Simulation summary

α-In2Se3-type In2S2Se QL, atomic order S-In-S-In-Se (bottom first), reaction coordinate s = path length over all atoms, coherent switching at fixed lattice starting with the fourfold metal below and sixfold above, polar form: fourfold metal below
functional: r2SCAN+rVV10
remark: not checked against measurements
energy relative to the start at s = 0.37 Å: 6.6 meV per 5-atom cell
energy relative to the start at s = 0.74 Å: 20.8 meV per 5-atom cell
energy relative to the start at s = 1.12 Å: 33.0 meV per 5-atom cell
energy relative to the start at s = 1.49 Å: 34.7 meV per 5-atom cell
energy relative to the start at s = 1.87 Å: 24.9 meV per 5-atom cell
energy relative to the start at s = 2.26 Å: 14.1 meV per 5-atom cell